DFT results

Compound & Case & Functional & Remark & Trap energy above the valence band of 1L WSe$_2$, +2/+1 transition [eV] & (+2/+1) transition level below the conduction band minimum of monolayer WSe$_2$ [eV] & E(+2/+1) − E$_V$, with E$_V$ of amorphous Al$_2$O$_3$ [eV] & Trap depth below the conduction band of amorphous Al$_2$O$_3$, +2/+1 transition [eV] \\
\hline
V_O near the interface of amorphous Al$_2$O$_3$ deposited on monolayer WSe$_2$ & d = 4.3 Å from interface 2 into a-Al$_2$O$_3$, local coordination 3 × Al & HSE06+D3(BJ) & one site in one model; one charge is only metastable; includes a wider rearrangement of the stack; the defect moves or rebonds away from this site; not converged with the cell's size; a lower structure may be missing; this method missed its lab check & 2.98 & -1.23 & 5.27 & 0.17 \\